DFT results

unsupported 5-cation-layer (111) slab cleaved from ferroelectric o-ZrO$_2$ (Pca21), polarization along c, H$_2$O adsorbed on both sides, 5 per side per 46 Å² surface cell
functional: r²SCAN+rVV10
remark: not checked against measurements
average M–O_3c bond length on the negative polar face: 2.12 Å
average net Bader charge of O with 3 cation neighbors at the P− surface: -1.32 e
average M–O_4c bond length on the negative polar face: 2.19 Å
average net Bader charge of O with 4 cation neighbors at the P− surface: -1.35 e
average M–OH bond length for OH attached to 1 metal center at the P− surface: 2.07 Å
average Bader charge of OH coordinated to 1 cation on the negatively polarized surface: -0.67 e

freestanding (100)-oriented nonpolar Pbcn Hf$_{0.5}$Zr$_{0.5}$O$_2$ thin film with a thickness of 6 cation layers, orientation given in the axes of a 4.9 × 5.7 × 5.2 Å cell, Hf planes alternating with Zr planes, 2 H$_2$O per surface, in-plane cell area 30 Å²
functional: r²SCAN+rVV10
remark: not checked against measurements
mean d(M–O_3c) at the surface: 2.11 Å
average q$_{Bader}$ of surface O bound to 3 cations: -1.33 e
average bond length d$_{avg}$ between surface OH and its 1 coordinating cation: 2.01 Å
net Bader charge averaged over surface OH units each bonded to 1 metal ion: -0.68 e
average metal–OH bond length of surface μ_2-OH: 2.12 Å
average Bader charge per surface OH group with 2 cation neighbors: -0.67 e

a free-standing (100) film of 6 cation layers cut from polar orthorhombic (Pca21) HfO2, polar axis c, with 2 NH3 taken up on each face per 25 Å² cell
functional: r²SCAN+rVV10
remark: not checked against measurements; it may have no barrier to the lower form; only metastable
mean d(M–O_3c) at the surface: 2.13 Å
average q$_{Bader}$ of surface O bound to 3 cations: -1.34 e
average metal–OH bond length of surface μ_2-OH: 2.16 Å
average Bader charge per surface OH group with 2 cation neighbors: -0.72 e